First-principles data

HgTiO3 [R-3c] / HSE / theoretical band gap 2.79 eV